Simulation summary

* SiP, sheet, two layers, parallel, P over Si: r2SCAN meta-GGA electron affinity 4.5 eV